{"compound": "trigonal Al₆N₅P", "space_group": "P31m", "method": "r2SCAN+rVV10", "volume [Å³/atom]": 11.6}
{"compound": "tetragonal BaMg₄Ga₂Sn", "space_group": "P4/mmm", "method": "PET-OMAD-S (machine-learned potential)", "remark": "without LO-TO splitting", "top optical phonon [cm-1]": 228}
{"compound": "trigonal ordered Sn₀.₂Si₀.₈C", "space_group": "P3m1", "method": "RPA@r2SCAN", "energy of formation [eV/atom]": -0.04}
{"compound": "MgCd3Zr4Zn4", "space_group": "I4mm", "method": "HSEsol", "volume [Å³/atom]": 19.0}
{"compound": "Hf4TaNbC6", "space_group": "C2/m", "method": "PBEsol", "density of states within about 0.4 eV of the Fermi level [states/eV per atom]": 0.247, "shear modulus (Hill average) [GPa]": 208.9, "Young's modulus (Hill average) [GPa]": 500.9, "Poisson's ratio (Hill average)": 0.199, "longitudinal speed of sound in a polycrystal [km/s]": 6.675, "transverse speed of sound in a polycrystal [km/s]": 4.094}
{"compound": "FeB-type MnB", "space_group": "Pnma", "system": "-2% biaxial strain in the (100) plane", "method": "PBEsol+DMFT", "largest lasting moment of a d shell in the paramagnet [μB]": 1.107, "largest instantaneous moment of a d shell [μB]": 2.179, "mass enhancement of the quasiparticles": 2.587}
{"compound": "tetragonal NaHg₂GaS₄", "space_group": "I4̄2m", "method": "r2SCAN0+SOC", "theoretical smallest direct gap [eV]": 2.641}
{"compound": "Na2Sb2STe2Se", "space_group": "P1", "method": "optB86b-vdW", "hole mass (harmonic mean over directions) [m_e]": 0.470}
{"compound": "Pb2SnSeTe2", "space_group": "C2", "method": "HSE06", "volume [Å³/atom]": 32.2}
{"compound": "rhombohedral NaH₃N₃C₃O₃Cl", "space_group": "R3m", "system": "-1.5% (0001) biaxial strain", "method": "r2SCAN+D4", "volume [Å³/atom]": 12.9}
{"compound": "monoclinic ordered Sc₀.₄In₀.₂Al₀.₄N", "space_group": "C2/m", "system": "-1% (001) biaxial strain", "method": "r2SCAN+D3(BJ)-ATM", "theoretical band gap [eV]": 2.24}
{"compound": "cubic Mo₆GaSi", "space_group": "Pm3̄", "method": "PBEsol", "density of states within about 0.2 eV of the Fermi level [states/eV per atom]": 0.495, "shear modulus (Hill average) [GPa]": 136.1, "Young's modulus (Hill average) [GPa]": 347.3, "elastic constant C11 [GPa]": 485.8, "elastic constant C12 [GPa]": 144.4, "elastic constant C44 [GPa]": 116.9}
{"compound": "AlVO4", "space_group": "Cmcm", "method": "LDA", "theoretical smallest direct gap [eV]": 3.094}
{"compound": "ScAgO2", "space_group": "P63/mmc", "method": "PBEsol", "lowest optical phonon at the zone centre (negative if imaginary) [cm⁻¹]": 42.69, "mean lattice thermal conductivity at 300 K [W/(m K)]": 20.81, "lattice thermal conductivity across the c axis at 300 K [W/(m K)]": 16.88, "lattice thermal conductivity along the c axis at 300 K [W/(m K)]": 28.66, "mean lattice thermal conductivity at 300 K with a single isotope of each element [W/(m K)]": 20.88}
{"compound": "orthorhombic HfNi₂Si₂", "space_group": "Fmmm", "method": "PBEsol", "density of states within about 0.4 eV of the Fermi level [states/eV per atom]": 0.552, "shear modulus (Hill average) [GPa]": 86.19, "Young's modulus (Hill average) [GPa]": 224.9, "highest zone-centre vibration of the computed cell [cm⁻¹]": 521.6, "Poisson's ratio (Hill average)": 0.304, "longitudinal speed of sound in a polycrystal [km/s]": 5.888}
{"compound": "Sn2CuIn", "space_group": "P4/mmm", "method": "PET-OMat-S (machine-learned potential)", "remark": "without LO-TO splitting", "top optical phonon [cm-1]": 123}